Calculated properties

clean (0001) surface of β-Si3N4, surface N atom (bonded to 2 Si, and to Zr of the adsorbate; 0.2 Å below the adsorbate-free surface's top heavy atom; one of 3 alike) beside intact adsorbed Zr(NEtMe)4, coverage 0.67 per nm² by r2SCAN ΔSCF on r2SCAN+rVV10 geometries (remark: its lab check passed, but had no case like this; the surface is metastable, as it has a lower form; partly dissociated, with a bond stretched by over 18%) -> N 1s BE (vs. E_vac of the adsorbate-free surface, one-point calibration to experiment) 401.88 eV, E_B(N 1s) − E_B(substrate N 1s) -0.76 eV, initial-state contribution to the N 1s core-level shift relative to the substrate peak -0.41 eV, core-hole screening contribution to the N 1s BE shift relative to the substrate signal -0.35 eV
bare AlN(10-10), surface N atom (bonded to 3 Al, and to Cl of the adsorbate; level with the adsorbate-free surface's top heavy atom) beside reacted Cl2 (split into Cl (on Al) and Cl (on N)), coverage 1.08 per nm² by PBEsol ΔSCF on r2SCAN+rVV10 geometries (remark: its lab check passed, but had no case like this; other products may be lower; less sure, as electrons probably drifted into a level that the hole pulls down) -> N 1s BE (vs. E_vac of the adsorbate-free surface, one-point calibration to experiment) 403.52 eV, E_B(N 1s) − E_B(substrate N 1s) 2.16 eV
clean TiN(100) surface, N atom (in NH2; bonded to 2 H, and to Ti of the surface) of the adsorbed product of the step NH3 → NH2* + H* (NH3 dissociates at a bond to H), coverage 0.86 per nm² by r2SCAN ΔSCF on r2SCAN+rVV10 geometries (remark: its lab check passed, but had no case like this; the program warned about the relaxation's electronic state; the product may have lower forms) -> N 1s core-level binding energy relative to E_F (calibrated against one experimental peak) 397.38 eV, E_B(N 1s) − E_B(substrate N 1s) 0.16 eV, initial-state contribution to the N 1s core-level shift relative to the substrate peak -1.05 eV, core-hole screening contribution to the N 1s BE shift relative to the substrate signal 1.21 eV
hydroxylated monoclinic ZrO2(-111), with 4.5 bridging OH per nm², N atom (bonded to 2 C and Si, and to Zr of the surface; one of 2 alike) of intact adsorbed SiH(NMe2)3, coverage 0.75 per nm² by r2SCAN ΔSCF on r2SCAN+rVV10 geometries (remark: its lab check passed, but had no case like this; a bond of the surface opens) -> N 1s BE (vs. E_vac of the adsorbate-free surface, one-point calibration to experiment) 403.90 eV
HfO2 (amorphous, 6.7 surface OH per nm²), N atom (in C7H11HfN; bonded to 2 C and Hf, and to Hf of the surface) of the adsorbed product of the step O-H* + O-Hf(C5H5)(NMe2)2* → (O)2Hf(C5H5)(NMe2)* + HNMe2 (earlier: HfCp(NMe2)3 binds at O-H and loses NMe2 as HNMe2), coverage 0.84 per nm² by r2SCAN ΔSCF on r2SCAN+rVV10 geometries (remark: its lab check passed, but had no case like this; one small patch, and a learned potential made the glass; the product may have lower forms) -> N 1s BE (vs. E_vac of the adsorbate-free surface, one-point calibration to experiment) 402.46 eV